First-principles data

At the DFT-r2SCAN level, CuFe2Zn (space group Cmm2) shows a Drude plasma frequency of 4.64 eV, a square root of the mean-square Fermi velocity of 5.19 ×10⁵ m/s, an electrical resistivity times electron MFP of 12.5 ×10⁻¹⁶ Ω m², a smallest intraband plasma frequency of 2.37 eV, a largest intraband plasma frequency of 5.59 eV and a product of resistivity and electron mean free path along the most favourable axis of 8.55 ×10⁻¹⁶ Ω m².
According to DFT-r2SCAN, Fe2Ga4Zr3 (space group C2/m) has a Drude plasma frequency of 2.00 eV, a square root of the mean-square Fermi velocity of 2.36 ×10⁵ m/s, an electrical resistivity times electron MFP of 31.5 ×10⁻¹⁶ Ω m², a smallest intraband plasma frequency of 1.78 eV, a largest intraband plasma frequency of 2.19 eV and a product of resistivity and electron mean free path along the most favourable axis of 26.7 ×10⁻¹⁶ Ω m².
At the DFT-r2SCAN level, MgCu5In7 (space group Imm2) shows a Drude plasma frequency of 5.61 eV, a square root of the mean-square Fermi velocity of 8.96 ×10⁵ m/s, an electrical resistivity times electron MFP of 14.8 ×10⁻¹⁶ Ω m², a smallest intraband plasma frequency of 5.20 eV, a largest intraband plasma frequency of 6.03 eV and a product of resistivity and electron mean free path along the most favourable axis of 13.1 ×10⁻¹⁶ Ω m².
According to DFT-r2SCAN, Al2Pd8Zr (space group C2/m) has a Drude plasma frequency of 3.68 eV, a square root of the mean-square Fermi velocity of 4.29 ×10⁵ m/s, an electrical resistivity times electron MFP of 16.9 ×10⁻¹⁶ Ω m², a smallest intraband plasma frequency of 3.25 eV, a largest intraband plasma frequency of 3.95 eV and a product of resistivity and electron mean free path along the most favourable axis of 15.0 ×10⁻¹⁶ Ω m².
At the DFT-r2SCAN level, Cu3IrY4 (space group Pmm2) shows a Drude plasma frequency of 3.40 eV, a square root of the mean-square Fermi velocity of 3.93 ×10⁵ m/s, an electrical resistivity times electron MFP of 17.9 ×10⁻¹⁶ Ω m², a smallest intraband plasma frequency of 2.09 eV, a largest intraband plasma frequency of 4.07 eV and a product of resistivity and electron mean free path along the most favourable axis of 13.4 ×10⁻¹⁶ Ω m².
According to DFT-r2SCAN, Mn5RuTi6 (space group Immm) has a Drude plasma frequency of 4.30 eV, a square root of the mean-square Fermi velocity of 3.55 ×10⁵ m/s, an electrical resistivity times electron MFP of 10.5 ×10⁻¹⁶ Ω m², a smallest intraband plasma frequency of 4.00 eV, a largest intraband plasma frequency of 4.79 eV and a product of resistivity and electron mean free path along the most favourable axis of 8.18 ×10⁻¹⁶ Ω m².
At the DFT-r2SCAN level, Mn8N (space group I4/mmm) shows a Drude plasma frequency of 3.27 eV, a square root of the mean-square Fermi velocity of 3.04 ×10⁵ m/s, an electrical resistivity times electron MFP of 15.3 ×10⁻¹⁶ Ω m², a smallest intraband plasma frequency of 3.26 eV, a largest intraband plasma frequency of 3.27 eV and a product of resistivity and electron mean free path along the most favourable axis of 15.1 ×10⁻¹⁶ Ω m².
At the DFT-r2SCAN level, Hf3ScZn4 (space group Pmmm) shows a Drude plasma frequency of 3.03 eV, a square root of the mean-square Fermi velocity of 3.24 ×10⁵ m/s, an electrical resistivity times electron MFP of 19.7 ×10⁻¹⁶ Ω m², a smallest intraband plasma frequency of 2.64 eV, a largest intraband plasma frequency of 3.28 eV and a product of resistivity and electron mean free path along the most favourable axis of 17.5 ×10⁻¹⁶ Ω m².
According to DFT-r2SCAN, B4Mo5V (space group P4/m) has a Drude plasma frequency of 4.95 eV, a square root of the mean-square Fermi velocity of 4.82 ×10⁵ m/s, an electrical resistivity times electron MFP of 10.7 ×10⁻¹⁶ Ω m², a smallest intraband plasma frequency of 3.69 eV, a largest intraband plasma frequency of 5.47 eV and a product of resistivity and electron mean free path along the most favourable axis of 8.96 ×10⁻¹⁶ Ω m².
At the DFT-r2SCAN level, Na4P3 (space group Cmcm) shows a Drude plasma frequency of 1.99 eV, a square root of the mean-square Fermi velocity of 4.93 ×10⁵ m/s, an electrical resistivity times electron MFP of 62.0 ×10⁻¹⁶ Ω m², a smallest intraband plasma frequency of 0.40 eV, a largest intraband plasma frequency of 3.18 eV and a product of resistivity and electron mean free path along the most favourable axis of 24.0 ×10⁻¹⁶ Ω m².
At the DFT-r2SCAN level, Ca2ZrIr4Ge3 (space group P-4m2) shows a Drude plasma frequency of 3.00 eV, a square root of the mean-square Fermi velocity of 3.75 ×10⁵ m/s, an electrical resistivity times electron MFP of 21.5 ×10⁻¹⁶ Ω m², a smallest intraband plasma frequency of 2.08 eV, a largest intraband plasma frequency of 3.37 eV and a product of resistivity and electron mean free path along the most favourable axis of 16.7 ×10⁻¹⁶ Ω m².
At the DFT-r2SCAN level, CuNi5Rh2 (space group I4/mmm) shows a Drude plasma frequency of 5.75 eV, a square root of the mean-square Fermi velocity of 4.26 ×10⁵ m/s, an electrical resistivity times electron MFP of 7.85 ×10⁻¹⁶ Ω m², a smallest intraband plasma frequency of 5.36 eV, a largest intraband plasma frequency of 5.94 eV and a product of resistivity and electron mean free path along the most favourable axis of 7.23 ×10⁻¹⁶ Ω m².
According to DFT-r2SCAN, CuGa2Nb (space group P4/mmm) has a Drude plasma frequency of 5.08 eV, a square root of the mean-square Fermi velocity of 8.46 ×10⁵ m/s, an electrical resistivity times electron MFP of 16.9 ×10⁻¹⁶ Ω m², a smallest intraband plasma frequency of 5.02 eV, a largest intraband plasma frequency of 5.19 eV and a product of resistivity and electron mean free path along the most favourable axis of 16.2 ×10⁻¹⁶ Ω m².
At the DFT-r2SCAN level, CrMo7 (space group R-3m) shows a Drude plasma frequency of 4.03 eV, a square root of the mean-square Fermi velocity of 4.85 ×10⁵ m/s, an electrical resistivity times electron MFP of 16.3 ×10⁻¹⁶ Ω m², a smallest intraband plasma frequency of 3.98 eV, a largest intraband plasma frequency of 4.12 eV and a product of resistivity and electron mean free path along the most favourable axis of 15.7 ×10⁻¹⁶ Ω m².
According to DFT-r2SCAN, Sr2NiCuAl4 (space group Amm2) has a Drude plasma frequency of 4.23 eV, a square root of the mean-square Fermi velocity of 5.65 ×10⁵ m/s, an electrical resistivity times electron MFP of 16.6 ×10⁻¹⁶ Ω m², a smallest intraband plasma frequency of 3.47 eV, a largest intraband plasma frequency of 4.66 eV and a product of resistivity and electron mean free path along the most favourable axis of 14.5 ×10⁻¹⁶ Ω m².
According to DFT-r2SCAN, CoGaTi4 (space group P4/mcc) has a Drude plasma frequency of 1.80 eV, a square root of the mean-square Fermi velocity of 1.28 ×10⁵ m/s, an electrical resistivity times electron MFP of 22.1 ×10⁻¹⁶ Ω m², a smallest intraband plasma frequency of 1.78 eV, a largest intraband plasma frequency of 1.83 eV and a product of resistivity and electron mean free path along the most favourable axis of 21.3 ×10⁻¹⁶ Ω m².